DFT results

Q: What does MS-PBEl give for Sn3GeCSi7 in Cm, #8?
A: The density of states within about 0.4 eV of the Fermi level is 0.106 states/eV per atom.

Q: What does r2SCAN+SOC give for Au substituting for Mg in Ba2MgAg7 in P-4m2 (1 in 4)?
A: The density of states within about 0.4 eV of the Fermi level is 0.357 states/eV per atom.